r2SCAN+D3(BJ) run on SrCeN2 (space group R-3m), (10-10) surface, 10.4 Å film finished: surface energy = 2.16 J m-2
revTPSS run on rhombohedral Al₃In₂P₅ (11-20) (space group R3m), t_film = 4.0 Å (remark: doubtful: it includes the strain energy of another functional's geometry) finished: surface energy = 0.60 J m-2
r2SCAN run on orthorhombic FeNb₅ (100) (space group Cmmm), t_film = 6.8 Å (remark: doubtful: it includes the strain energy of another functional's geometry) finished: surface energy = 2.21 J m-2
SevenNet-l3i5 (machine-learned potential) run on cubic F₆TaTl (110) (space group Fm-3m), t_film = 10.0 Å finished: surface energy = 0.22 J m-2
r2SCAN+rVV10+SOC run on BaIr2As2 (space group I4/mmm), (100) surface, 8.1 Å film (remark: doubtful: it includes the strain energy of another functional's geometry) finished: surface energy = 1.06 J m-2
TM run on orthorhombic AsNbNi (100) (space group Pnma), t_film = 12.5 Å (remark: doubtful: it includes the strain energy of another functional's geometry) finished: surface energy = 2.67 J m-2
HSE06 run on rhombohedral NiSiTa (11-20) (space group R-3m), t_film = 7.7 Å (remark: doubtful: it includes the strain energy of another functional's geometry) finished: surface energy = 2.24 J m-2
r2SCAN run on tetragonal Al₂SrTe₄ (100) (space group I422), t_film = 16.4 Å finished: surface energy = 0.19 J m-2
LDA run on monoclinic Al₃Cu₂Sr₄ (010) (space group C2/m), t_film = 4.0 Å finished: surface energy = 0.97 J m-2
vdW-DF2 run on monoclinic SSeTl₄ (010) (space group C2/m), t_film = 8.7 Å (remark: doubtful: it includes the strain energy of another functional's geometry) finished: surface energy = 0.27 J m-2
r2SCAN+D3(BJ) run on monoclinic CaO₆V₂ (001) (space group C2/c), t_film = 5.6 Å finished: surface energy = 0.60 J m-2
PET-OMat-S (machine-learned potential) run on rhombohedral Ge₄S₂SeTe (11-20) (space group R3m), t_film = 3.9 Å finished: surface energy = 0.14 J m-2